First-principles data

compound & symmetry & system & method & remark & result \\
\hline
ordered MgSe0.5Te0.5 & R3m, #160 & (11-20)-oriented surface, t_film = 10.9 Å & HSE06 hybrid DFT & - & computed minimum direct energy gap 3.135 eV \\
Mo3Cu4Al4 & Cm & - & optB88-vdW & - & near-Fermi-level density of states (DOS, window half-width ≈ 0.4 eV) 0.527 states/eV per atom \\
MnFe2Ni & R-3m & (11-20) surface, 4.9 Å film & HISS & doubtful: it includes the strain energy of another functional's geometry & γ_surf 1.42 J m-2 \\
MoNi8 & I4/mmm & neutral Mo-on-Ni antisite (next to 2 Mo and 10 Ni), 27-atom cell, Mo-rich & GAM & doubtful: it includes the strain energy of another functional's geometry & formation energy 0.98 eV \\
InHg2AgSe4 & I-42m, #121 & neutral selenium interstitial, 32-site supercell, all Δμ = 0 relative to the elemental phases & DFT (PBEsol) & - & formation energy 1.19 eV \\
Cu4Pt & I4/mmm, #139 & (110)-oriented surface, t_film = 5.8 Å & DFT (PBEsol) & - & γ_surf 1.95 J m-2 \\
Heusler SnRu2Mn & - & (110)-oriented surface, t_film = 6.5 Å & DFT (PBEsol) & not the ground state & magnetic moment per atom 0.76 μ_B/atom \\
TaHf2Se4Te2 & C2/m, #12 & sheet, 2 layers thick & DFT-LDA & - & work function 5.02 eV \\
VGeO4 & I-4, #82 & neutral germanium interstitial, supercell size: 30 atoms & r2SCAN meta-GGA & - & total spin moment m_s of the cell 7 μ_B; largest single-site spin moment (m_max) 1.503 μ_B \\
Ba2Au4ZnGe3 & P-4m2 & - & DFT-LDA & - & near-Fermi-level density of states (DOS, window half-width ≈ 0.4 eV) 0.444 states/eV per atom \\
Fe5Si3 & P63/mcm, #193 & molybdenum substitutional on iron (15-fold site), 1 in every 20 substituted & r2SCAN+rVV10 & doubtful: the cells may differ in a second way, such as a distortion that only some of them made, so their differences needn't come from the stated change & substitution energy -0.16 eV \\
ordered In0.4Al0.6N & C2, #5 & (100)-oriented surface, t_film = 7.3 Å & HSE06 hybrid DFT & - & ⟨d_NN⟩ 1.875 angstrom; slab thickness between the outermost nuclei 7.013 angstrom; minimum interatomic distance 1.765 angstrom \\
Fe2TlSnO6 & R3 & As substituting for Sn, 1 in 4 & DFT (PBEsol) & - & near-Fermi-level density of states (DOS, window half-width ≈ 0.4 eV) 0.473 states/eV per atom; spin polarization P close to the Fermi level -15.46 %; total spin moment m_s of the cell 2.038 μ_B; largest single-site spin moment (m_max) 3.550 μ_B \\
ditungsten trinitride (W2N3) & P63/mmc, #194 & oxygen substitutional on nitrogen (3-fold site), 1 in every 24 substituted & r2SCAN+rVV10 & - & substitution energy -3.15 eV \\
Al2CuAg & P3m1, #156 & indium substitutional on aluminum (next to 3 Ag and 9 Al), 1 in every 18 substituted & DFT (PBEsol) & - & near-Fermi-level density of states (DOS, window half-width ≈ 0.4 eV) 0.304 states/eV per atom \\
ZrMn2P2 & I4/mmm & - & MACE-MPA-0 (machine-learned potential) & doubtful: it relaxed to a cell whose proportions differ from the given one's by over 8%; without LO-TO splitting & highest Γ-point phonon frequency 347 cm-1 \\